First-principles data

Crystal; System; Method; Remark; Ru–N distance to the 3 nearest N neighbors [Å]; Ru–N stretching force constant for the 3 nearest N neighbors [eV/Å²]; d(Ru–N) for the 4th nearest N atom [Å]; Ru–N stretching force constant for the 4th nearest N atom [eV/Å²]
AlN (aluminum nitride); substitutional Ru impurity at the Al site, charge state +1; PBEsol; from a small supercell, whose images affect the defect strongly; 1.93; 13.3; 2.05; 7.7